First-principles data

Q: What does LDA on r²SCAN+rVV10 geometries give for a parallel-plate capacitor of wurtzite-type AlN(0001) with both Pt(111) plates grounded (8 cation planes thick, fcc Pt strained to fit the film, abrupt single-domain model, with 1 N added for each outermost cation at its top interface, polarized toward the top interface) (remark: not checked against measurements; an electrode reconstructed; an electrode reconstructed in the reference capacitor; includes any change in the interface's reconstruction)?
A: The formation energy with respect to the stoichiometric interface and N2 at 0 K, without corrections is 0.60 eV per N added.